{"compound": "amorphous Al2O3 with 7.2 OH per nm²", "system": "reaction C2H5S* → C2H4 + S* + H* at a full inhibitor layer of ethanethiol (bound by EtSH + OH* → C2H5S* + H2O; 4.5 per nm²), 1.11 nm² cell", "method": "r²SCAN+rVV10", "remark": "one patch of a glass that a learned potential made; the slab has a lower form", "r(H–O) for the bond formed, product structure [Å]": 0.97}